r2SCAN meta-GGA gives NaAg(NO2)2 (silver sodium nitrite) (Fdd2, no. 43) a formation energy of -0.55 eV/atom.
r²SCAN+U+rVV10 gives CsRbCoCl4 (P21/m) a NN Co–Cl separation of 2.25 Å, a NN Rb–Cl separation of 3.24 Å and a NN Cs–Cl separation of 3.46 Å.
r²SCAN+rVV10 gives C8H20N2O2Sn (Aea2) a distance to the convex hull of 153 meV per atom, an energy of cohesion of 4.10 eV/atom, a calculated density of 1.72 g cm⁻³ and a spin-orbit-corrected formation energy per atom of -0.249 eV/atom.
r2SCAN meta-GGA predicts that Na3MoO4F (Pnma) has a distance to the convex hull of 15 meV per atom, an energy of cohesion of 4.73 eV/atom and a calculated density of 3.10 g cm⁻³.
r2SCAN meta-GGA gives La2Zn3Al6 (P-62m) (remark: metallic, and in good metals electrons carry most of the heat) a Pugh's ratio B/G of 1.21, a longitudinal wave speed c_L of 5.85 km s⁻¹, a shear sound velocity of 3.67 km s⁻¹, a Debye velocity of 4.04 km s⁻¹, a Debye temperature of 441 K and a minimum lattice thermal conductivity of 0.99 W/m·K.
r²SCAN+rVV10 predicts that RbTl2UBr8 (P2/m, no. 10) has a hole effective mass m_h* normal to the (001) plane of 4.1 m_0, a b-axis hole effective mass of 5.6 m_0 and a hole effective mass along the a axis of 8.6 m_0.
r2SCAN meta-GGA predicts that ScTiCu4ZnAl (P4/mmm, no. 123) has a σ_abs/V for a small spherical nanoparticle in water at λ = 400–700 nm of 18 μm²/μm³ and a σ_abs/V for a small spherical nanoparticle in water at λ = 700–1350 nm of 6.2 μm²/μm³.
HSE06 hybrid DFT predicts that SrCu2GaF8 (P-1, no. 2) has a calculated bandgap E_g for a single spin orientation of 4.95 eV.